First-principles data

| compound | theory | remark | Ed for hopping along the lower side of the step edge [eV] |
|---|---|---|---|
| single Zn adatom at a close-packed step of V(110) | r2SCAN+rVV10 | this method missed its lab check on barriers | 0.170 |